Q: What does rev-vdW-DF2//r2SCAN+rVV10 give for the clean Mo(100) surface after uptake of 1.3 N atoms/nm² (0.79 nm² slab cell) (remark: r2SCAN+rVV10 missed its lab check on level shifts; r2SCAN+rVV10's magnetism here may be an artefact)?
A: The work function (WF) is 4.20 eV and the shift in work function (ΔΦ) caused by the surface modification is -0.16 eV.

Task: estimate the r²SCAN result for an O atom (bonded to 2 In and 1 Zn; 3.69 Å from the defect) at interstitial H (charge -1; as a hydroxyl; nearest metals Zn at 2.7 Å, Ga at 2.7 Å, Zn at 2.7 Å, In at 2.8 Å and In at 3.0 Å) in amorphous mixed oxide of indium, gallium and zinc in the atomic proportions 4:2:3 (remark: such values missed their lab check; a learned potential made the glass; metals trap two of the electrons, and in HSE06 such forms are almost never as stable as charge +1; includes a lasting rearrangement of the glass).
Answer: C_Q(¹⁷O) 4.64 MHz and electric field gradient asymmetry parameter 0.53

Q: What does r2SCAN+rVV10 give for AlHMe2 adsorbed on bare C54-TiSi2(001) (molecular adsorption, coverage 0.64 nm⁻²) (remark: the thin slab distorts; the surface is metastable, as it has a lower form; at best metastable, as a reacted form is lower in r2SCAN+rVV10)?
A: The largest Δd(C-H) on adsorption is 0.017 Å.

Q: What does r²SCAN give for an O vacancy holding one H (charge 0; as H on metal; the missing O was bonded to 3 Ga; nearest metals Ga at 1.7 Å, Ga at 1.8 Å, Ga at 2.0 Å, Ga at 3.2 Å and Ga at 3.5 Å) in amorphous Ga-Zn oxide (Ga:Zn = 5:1) (remark: not checked against measurements; a learned potential made the glass; this form is never the stable one in HSE06)?
A: The standard deviation of the complete electron paramagnetic resonance line shape from hyperfine coupling to indium, gallium and hydrogen nuclei is 97.2 mT, the square root of the second central moment of the full EPR spectrum due to In, Ga and H hyperfine interactions without the nucleus contributing most is 24.6 mT and the normalized participation ratio of the spin density (~170-atom cell) is 0.040.

Task: estimate the ωB97M-V//ωB97X-D3(BJ) result for gaseous GeH3(iPr) (name: isopropylgermane) (remark: not checked against measurements).
Answer: VIE 10.02 eV and IE_ad 8.96 eV

Task: estimate the HSE result for a vacancy of Si in zinc-blende SiGe (F-43m) (an ordered alloy, in its lowest form at each charge) (remark: the spin is unsure; a charge isn't stable at this strain; not checked against measurements).
Answer: (+1/0) charge transition level above the VBM at -1% strain under uniaxial stress along [110], most favorable defect orientation -0.054 eV

Task: estimate the transition-state theory on r2SCAN+rVV10 (no better than guessing on published processes) result for the initial uptake of MoCl5 after the inhibitor butylphosphonic acid (100 Pa; a full layer wherever it stays) on bare Mo(110) versus amorphous HfO2 with 6.7 OH per nm² (precursor at 10 Pa) (remark: this method missed its lab check on sticking probabilities; first steps on ideal surfaces, not a film's selectivity; one patch of a glass that a learned potential made; the limits are for a further step that takes 1 s or no time; this approach missed its lab check on selectivity; uptake on HfO2 may be too high).
Answer: minimum log10 ratio of the uptake rate on Mo(110) to that on HfO₂ at 250 °C -30.4 and upper limit of the log10 uptake-rate ratio Mo(110)/HfO₂ at 250 °C 7.2

Task: estimate the r²SCAN result for W at the (21-31) TB in hcp Ru (solute coverage of one atom per 0.93 nm²) (remark: only its sign was checked against measurements; the host has moments that may be an artifact).
Answer: Δ(2γ_int) per solute atom in the Rice-Wang model, solute at its most stable site on either fracture surface (negative = embrittling) -0.10 eV and segregation-induced change in ideal work of fracture per unit area, solute at its most stable site on either fracture surface -0.02 J m⁻²

Task: estimate the HSE06 ΔSCF on r2SCAN+rVV10 geometries result for an N atom (bonded to C and N) of gaseous 1,2,4-triazole (single molecule in vacuum).
Answer: vacuum-referenced N 1s core-level binding energy calibrated against one experimental peak 405.88 eV and N 1s XPS peak shift in binding energy, referenced to N with 3 bonded H neighbours in NH₃ vapour 0.36 eV

Q: What does LAK give for Ag₂Y (I4/mmm) (relaxed using the r2SCAN functional)?
A: The average Fermi velocity is 6.92 ×10⁵ m/s.

Q: What does RPBE give for Pt2 cluster adsorbed on the bare (100) surface of distorted cubic TaN (most favorable adsorption geometry found, cluster unreacted with the surface) (remark: the same calculation in r2SCAN+rVV10 missed its lab check; rests on an intact structure that is metastable against reacting with the surface; a soft, vacancy-free slab, unlike the real crystal)?
A: The island binding energy per atom with respect to well-separated adatoms (> 0 if bound) is 0.15 eV, the detachment energy of one atom to an isolated adatom is 0.31 eV, the energy per atom relative to the bulk metal is 0.47 eV and the mean adsorption energy per atom relative to free atoms (positive = exothermic) is 4.36 eV.

Q: What does r2SCAN+rVV10 give for Hf₀.₅Zr₀.₅O₂ in the antipolar Pbca structure with a cation-site Ti doping level of 3.12% (fully relaxed Zr₁₆Hf₁₅TiO₆₄ supercell, one special quasi-random structure)?
A: The effective CN of O is 3.4 and the mean bond length of oxygen atoms is 2.135 Å.

Q: What does ωB97M-V//r2SCAN+rVV10 give for the reaction O-H* + Hf(NMe2)4 → O-Hf(NMe2)3* + HNMe2 (Hf(NMe2)4 = tetrakis(dimethylamido)hafnium) at a full inhibitor layer of butanethiol (bound by BuSH → C4H9S* + H*; 0.7 per nm²) on dehydrated amorphous SiO₂ with 1.4 free OH groups per nm² and strained, exposed Si atoms (in-plane cell area 1.45 nm²) (remark: not checked against measurements; one patch of a glass that a learned potential made; the slab has a lower form)?
A: The ΔEr for forming the adsorbed products from the non-interacting reactants is -2.37 eV and the ΔE, separated reactants → separated products is -1.65 eV.

Q: What does HSE06 on r2SCAN geometries give for an O atom (bonded to 3 In; 3.21 Å from the defect) at interstitial H (charge -1; as H on metal; nearest metals Zn at 1.6 Å, Ga at 1.8 Å, Ga at 2.7 Å, In at 3.1 Å and Ga at 3.3 Å) in amorphous InGaZnO₄ (remark: such values missed their lab check; a learned potential made the glass; usually not the lowest form at this charge)?
A: The C_Q(¹⁷O) is 5.96 MHz.

Task: estimate the r²SCAN result for the W/Cl/W sandwich with bcc (110) leads and an Cl coverage of 7 atoms/nm² (stack order bottom → top, close-packed rows ∥) (remark: this method missed its lab check; an idealized interface; a lower structure may exist).
Answer: interface-stack work of separation, weakest plane 1.81 J m⁻²

Q: What does ωB97M-V//PBE0-D3(BJ) give for gaseous Ga(Me-amd) (Me-amd: N,N'-dimethylacetamidinato)?
A: The ground-state multiplicity is 1.

Q: What does HSE give for a Rh dopant on a Hf site (Rh_Hf) in monoclinic hafnium dioxide (total magnetization (μB): 2 for q = +1, 1 for q = 0) (remark: the spin is unsure; the host also self-traps holes; such energies were too low in their lab check)?
A: The vertical emission energy for radiative capture of a hole by the defect in charge state 0 is 0.17 eV and the E_abs for hole photoemission to the valence band from q = +1 (vertical) is 1.73 eV.

Q: What does RPBE//rev-vdW-DF2 give for C₂H₆_ad → 2 CH₃_ad on Cu(111)?
A: The apparent activation energy relative to the gas-phase reactant is 3.32 eV.

Task: estimate the DFT-LDA result for perovskite SrTiO3 with 4 Ca for Sr in 8 formula units (one quasi-random cell, (001) film at +1% biaxial strain, space group Pm, pseudocubic axes a ≤ b) (remark: the same calculation in PBEsol on the r2SCAN+rVV10 structure missed its lab check; for one orientation of the dopants).
Answer: ion-clamped dielectric constant in the a direction 5.63, high-frequency relative permittivity ε∞ in the b direction 5.97 and ε∞ along c 6.11

Q: What does GGA-PBEsol give for t-ZrO₂ (P42/nmc) (pinned to the (111) surface mesh of the polar phase at -2% biaxial strain, own lowest-energy film orientation) (remark: the same calculation in r2SCAN+rVV10 missed its lab check)?
A: The energy relative to the polar o-phase (Pca2_1) film is 7.7 meV per formula unit.

Task: estimate the RPBE ΔSCF on r2SCAN+rVV10 geometries result for a Si atom (bonded to 2 H and 2 N, and to 2 Ni of the surface) of intact adsorbed SiH2(NMe2)2 on clean NiAl(110) slab (surface concentration Γ = 1.08 nm⁻²) (remark: not checked against measurements).
Answer: core-level Si 2p3/2 binding-energy shift (relative to Si bonded to 2 H and 2 N in gaseous SiH2(NMe2)2, after adding the adsorbate-free surface's work function) -0.68 eV

Task: estimate the DLPNO-CCSD(T)/CBS//B3LYP-D4 plus ωB97M-V/SMD solvation result for the process H₂O₂ + GeH(OH)(SiH₃)₂ → H₂O + GeH(OH)(SiH₃)(OSiH₃) in the aqueous phase (1 M undissociated species in pure water, implicit solvent only) (remark: checked against only a few measurements).
Answer: G(products) − G(reactants) at 25 °C -454.3 kJ mol⁻¹

Q: What does r2SCAN-D4//ωB97X-D3(BJ) give for gaseous AlMe(iPr) (name: isopropyl(methyl)aluminium)?
A: The IE_ad is 6.15 eV.

Task: estimate the HSE06 on r2SCAN geometries result for a Zn atom (bonded to 4 O; 3.26 Å from the defect) at interstitial H (charge -1; as a hydroxyl; nearest metals Zn at 2.2 Å, Zn at 2.7 Å, In at 2.7 Å, Zn at 2.7 Å and Zn at 2.8 Å) in amorphous mixed oxide of indium, gallium and zinc in the atomic proportions 1:1:4 (remark: such values missed their lab check; a learned potential made the glass; it may ionize in a larger cell; metals trap two of the electrons, and in HSE06 such forms are almost never as stable as charge +1).
Answer: ⁶⁷Zn NMR quadrupolar coupling parameter C_Q -11.2 MHz